beta-Ga2O3, C interstitial defect (C_i) by r2SCAN → nearest-neighbour C–O distance, charge state -1 1.32 Å, nearest-neighbour C–O distance, charge state -2 1.40 Å
ceria (CeO2) in Fm-3m, #225, C substitutional on O (C_O) by HSE06 (remark: this charge state isn't settled) → nearest-neighbour C–O distance, charge state +6 1.28 Å, Δr(C) from the lattice site, q = +6 1.35 Å, nearest-neighbour C–O distance, charge state +1 1.29 Å, Δr(C) from the lattice site, q = +1 0.46 Å, nearest-neighbour C–Ce distance, charge state -2 2.30 Å, Δr(C) from the lattice site, q = -2 0.00 Å